Within DFT-r2SCAN, CeGdCu2O2Se2 (P4mm) is found to have an other spins edge below the valence band top of 1.02 eV and an other spins edge above the conduction band bottom of 0.32 eV.